formula; symmetry; method; remark; highest zone-center phonon frequency [cm-1]
In₂GaAl₂Sb₅; Imm2; PET-MAD-S 1.6+D3(BJ) (machine-learned potential); without LO-TO splitting; 315